Simulation summary

## TiPtSe₄ in P-3m1, no. 164
PBE+D3(BJ) results
B_0: 53 GPa

## ordered ZnTe₀.₂₅Se₀.₇₅ in P-43m, no. 215
PBE+U results
B_0: 52 GPa

## ordered Sc₀.₆Ga₀.₄N in Immm, no. 71
PET-OMat-S (machine-learned potential) results
B_0: 193 GPa

## AlNi in P4/mmm, no. 123
PBE results
remark: doubtful
B_0: 159 GPa
experimental value: AlNi (Pm-3m): bulk modulus = 166 GPa

## ordered Si₀.₅Ge₁.₅N₂O in P1, no. 1
SevenNet-l3i5 (machine-learned potential) results
B_0: 92 GPa

## ordered ScGa₀.₅Al₀.₅O₃ in R3, no. 146
MACE-MPA-0 (machine-learned potential) results
B_0: 175 GPa

## ordered Ga₀.₅Al₀.₅BN₂ in Cm, no. 8
PET-OMat-S+D3(BJ) (machine-learned potential) results
B_0: 250 GPa

## WMoSe2Te2 in Imm2
PET-MAD-S 1.6+D3(BJ) (machine-learned potential) results
B_0: 38 GPa

## ordered Cs₀.₅K₀.₅Ba₂AsBr₂ in Imm2, no. 44
PET-OMat-S (machine-learned potential) results
B_0: 20 GPa

## rocksalt hafnium(III) nitride
PBEsol results
B_0: 294 GPa
experimental value: bulk modulus = 306 GPa (rock salt, from single-crystal elastic constants)

## HfTi₅N₆ in C2/m, no. 12
MACE-MPA-0 (machine-learned potential) results
B_0: 252 GPa

## SnGe₂O₆ in C2, no. 5
r2SCAN results
B_0: 32 GPa